{"formula": "La₁₂MgIn₃", "sg": "P4/mmm, no. 123", "xc": "r2SCAN", "average net Bader charge per La atom [e]": 0.48, "average net Bader charge per Mg atom [e]": -0.61, "average net Bader charge per In atom [e]": -1.72}
{"formula": "RaMn₃(PO₄)₃", "sg": "Imma, no. 74", "xc": "r2SCAN+U", "average net Bader charge per Ra atom [e]": 1.73, "average net Bader charge per Mn atom [e]": 1.72, "average net Bader charge per P atom [e]": 3.86, "average net Bader charge per O atom [e]": -1.54}
{"formula": "Ti₅Co₄Ag", "sg": "P4/mmm, no. 123", "xc": "r2SCAN", "average net Bader charge per Ti atom [e]": 1.27, "average net Bader charge per Co atom [e]": -1.34, "average net Bader charge per Ag atom [e]": -0.98}
{"formula": "KNa2Tl3F6", "sg": "C2/m", "xc": "r2SCAN", "average net Bader charge per K atom [e]": 0.88, "average net Bader charge per Na atom [e]": 0.90, "average net Bader charge per Tl atom [e]": 0.79, "average net Bader charge per F atom [e]": -0.84}
{"formula": "Mo12FeSi3", "sg": "Pmmm", "xc": "r2SCAN", "average net Bader charge per Mo atom [e]": 0.17, "average net Bader charge per Fe atom [e]": -0.13, "average net Bader charge per Si atom [e]": -0.64}
{"formula": "Y₄RhSnGe₄", "sg": "C2/m, no. 12", "xc": "r2SCAN", "average net Bader charge per Y atom [e]": 1.60, "average net Bader charge per Rh atom [e]": -1.01, "average net Bader charge per Sn atom [e]": -0.63, "average net Bader charge per Ge atom [e]": -1.19}
{"formula": "RbCr₂HfO₈", "sg": "C2/m, no. 12", "xc": "r2SCAN+U", "average net Bader charge per Rb atom [e]": 0.91, "average net Bader charge per Cr atom [e]": 2.18, "average net Bader charge per Hf atom [e]": 2.76, "average net Bader charge per O atom [e]": -1.00}
{"formula": "BaMgZnBi₂", "sg": "P3m1, no. 156", "xc": "r2SCAN+rVV10", "average net Bader charge per Ba atom [e]": 1.28, "average net Bader charge per Mg atom [e]": 1.54, "average net Bader charge per Zn atom [e]": 0.24, "average net Bader charge per Bi atom [e]": -1.53}